DFT results

crystal, case, method, remark, mean H-O ICOHP (added H bonded to 1 O) [eV], mean H-O bond order ICOBI (added H bonded to 1 O)
initially clean amorphous HfO2 after adsorption of 5.0 HCl/nm², 1.20 nm² cell, r²SCAN+rVV10, "a rebuilt layer, which a real surface needn't reach; from a provisional projection; one patch of a glass that a learned potential made", -9.11, 0.75